Y₈NiPd₂ in C2/m was studied in DFT-r2SCAN, where its magnetic moment per atom equals 0.00 μB/atom.

Within DFT-r2SCAN, Ba₂NiAsN in P4/mmm is found to have a plasma energy of 3.89 eV, an rms band velocity at the Fermi level of 6.55 ×10⁵ m/s, a resistivity–mean free path product (ρλ) of 21.9 ×10⁻¹⁶ Ω m², a lowest Drude plasma frequency of 0.75 eV, a highest plasma frequency ωp in any direction of 6.66 eV and a ρλ along the most favorable axis of 7.49 ×10⁻¹⁶ Ω m².

barium selenite (BaSeO₃) in P2₁/c was studied in r²SCAN+SOC, where its spin-orbit-induced spin splitting in the valence band equals 0.00 meV, its valence-band spin-splitting coefficient α equals 0.00 eV Å, its conduction-band spin splitting equals 0.00 meV and its spin-splitting parameter α of the conduction band equals 0.00 eV Å.

Within DFT-r2SCAN, La₂Au₄Zn₃Ga in P-4m2 is found to have a plasma energy of 4.14 eV, an rms band velocity at the Fermi level of 4.77 ×10⁵ m/s, a resistivity–mean free path product (ρλ) of 14.9 ×10⁻¹⁶ Ω m², a lowest Drude plasma frequency of 3.23 eV, a highest plasma frequency ωp in any direction of 4.53 eV and a ρλ along the most favorable axis of 12.0 ×10⁻¹⁶ Ω m².

Sr4ZnAl in P4/mmm was studied in DFT-r2SCAN, where its zz component of the Zn electric-field-gradient tensor in its principal axis system equals 0.31 ×10²¹ V/m², its quadrupole asymmetry parameter for zinc equals 0.00, its Zn quadrupolar coupling constant CQ (absolute value) equals 0.927 MHz, its highest nuclear quadrupole resonance frequency of zinc equals 0.278 MHz, its zz component of the Al electric-field-gradient tensor in its principal axis system equals -1.21 ×10²¹ V/m² and its quadrupole asymmetry parameter for aluminum equals 0.00.

Within DFT-r2SCAN, Au₂AsP₂ in C2/m is found to have a computed energy gap of 0.00 eV.

Within DFT-r2SCAN, osmium-189 Mössbauer spectra of Sc₂OsGa in P4/mmm is found to have an Os Mössbauer isomer shift with respect to the ¹⁸⁹Ir source of -0.98 mm/s.

La₂OsAgC in P4/mmm was studied in DFT-r2SCAN, where its CIE 1976 lightness equals 77, its a* (CIELAB colour) equals 6, its b* coordinate in CIELAB colour space equals 7 and its colour coordinate C* (CIELAB) equals 9.

Within r²SCAN+rVV10, SrCaSn₂S₄ in P2/m is found to have a zz component of the Sr electric-field-gradient tensor in its principal axis system of -0.72 ×10²¹ V/m², a quadrupole asymmetry parameter for strontium of 0.32, a Sr quadrupolar coupling constant CQ (absolute value) of 5.29 MHz, a highest nuclear quadrupole resonance frequency of strontium of 0.875 MHz, a zz component of the Ca electric-field-gradient tensor in its principal axis system of 0.25 ×10²¹ V/m² and a quadrupole asymmetry parameter for calcium of 0.57.

FeClO₂ in P2/c was studied in r²SCAN+U, where its magnetic moment per atom equals 0.00 μB/atom.

Within DFT-r2SCAN, Nb₂W₃Mo₂ in R-3m is found to have an abs. cross section per particle volume (small sphere in water, 400–700 nm) of 11 μm²/μm³ and an abs. cross section per particle volume (small sphere in water, 700–1350 nm) of 4.0 μm²/μm³.

The 119Sn Mössbauer spectrum of Sr4SnP in P4/mmm was studied in DFT-r2SCAN, where its Sn isomer shift relative to CaSnO₃ or SnO₂ equals 1.79 mm/s and its quadrupole splitting ΔEQ of Sn equals -0.09 mm/s.

Within r²SCAN+SOC, Se2Br in C2/m is found to have a spin-orbit-induced spin splitting in the valence band of 0.00 meV, a valence-band spin-splitting coefficient α of 0.00 eV Å, a conduction-band spin splitting of 0.00 meV and a spin-splitting parameter α of the conduction band of 0.00 eV Å.

Within r²SCAN+rVV10, AgAuSb₄ in P2₁/c is found to have an electron occupation of the 5p subshell per antimony atom of 3.3 and an occupied Sb 5p band centre relative to EF of -3.13 eV.

Within DFT-r2SCAN, ScPdSn in P-62m is found to have an abs. cross section per particle volume (small sphere in water, 400–700 nm) of 13 μm²/μm³ and an abs. cross section per particle volume (small sphere in water, 700–1350 nm) of 3.8 μm²/μm³.

La₂Cu₇Ga₃ in P2/m was studied in DFT-r2SCAN, where its zz component of the La electric-field-gradient tensor in its principal axis system equals 4.48 ×10²¹ V/m², its quadrupole asymmetry parameter for lanthanum equals 0.22, its La quadrupolar coupling constant CQ (absolute value) equals 22.3 MHz and its highest nuclear quadrupole resonance frequency of lanthanum equals 4.76 MHz.

Within DFT-r2SCAN, PdCu₄Zn₁₅ in P4/mmm is found to have a DOS at EF of 0.20 per eV per atom.

Within DFT-r2SCAN, NiRhPdAl in F-43m is found to have an average QTAIM charge of Ni of 0.20 e, an average QTAIM charge of Rh of -1.16 e, an average QTAIM charge of Pd of -0.99 e and an average QTAIM charge of Al of 1.95 e.

Y₆SbP₂Te₃ in C2/m was studied in r²SCAN+rVV10, where its intensity reflection coefficient at 450 nm equals 31 %, its intensity reflection coefficient at 550 nm equals 28 %, its intensity reflection coefficient at 633 nm equals 28 % and its intensity reflection coefficient at 650 nm equals 28 %.

Mg5PdIn2Ga2 in P4/mbm was studied in DFT-r2SCAN, where its Re εr at 633 nm wavelength equals -28 and its imaginary dielectric function ε2(633 nm) equals 19.

Sr₂IrO₅ in Pnma was studied in DFT-r2SCAN, where its B/G ratio equals 1.78, its speed of longitudinal sound waves equals 5.04 km s⁻¹, its transverse elastic wave velocity vt equals 2.86 km s⁻¹, its average acoustic velocity equals 3.18 km s⁻¹, its ΘD equals 397 K and its minimum lattice thermal conductivity equals 1.1 W/(m K).

Cs₂Bi₂ZnS₅ in Pnma was studied in r²SCAN+rVV10, where its minimum zinc–sulfur bond distance d_min equals 2.33 Å, its minimum bismuth–sulfur bond distance d_min equals 2.64 Å and its minimum cesium–sulfur bond distance d_min equals 3.42 Å.

Within DFT-r2SCAN, LiTlZn₂O₄ in I-42m is found to have a B/G ratio of 3.53, a speed of longitudinal sound waves of 4.56 km s⁻¹, a transverse elastic wave velocity vt of 2.07 km s⁻¹, an average acoustic velocity of 2.33 km s⁻¹, a ΘD of 298 K and a minimum lattice thermal conductivity of 0.89 W/(m K).

Within DFT-r2SCAN, BaGa₃ in P6₃/mmc is found to have an elastic shear modulus of 14.0 GPa, an elastic modulus of 37.5 GPa, a Poisson's ratio ν of 0.34, a mass per unit volume of 5.52 g/cm3, a modulus of hydrostatic compression of 38.0 GPa and a universal anisotropy index (5G_V/GR + KV/KR − 6) of 1.0.